* Ga3NPAs (space group Imm2): PBEsol θD from elastic constants 411.6 K